crystal & space group & theory & remark & mixing enthalpy with respect to P63/mmc Ti$_2$AlN and P63/mmc Ti$_2$AlC [meV per atom] \\
\hline
Ti12Al6C5N & P-31m & LDA & doubtful: it includes the strain energy of another functional's geometry & -5.540 \\
Al$_3$Ti$_6$C$_2$N & P6$_3$22 & r2SCAN+rVV10 & doubtful: it includes the strain energy of another functional's geometry & -12.36 \\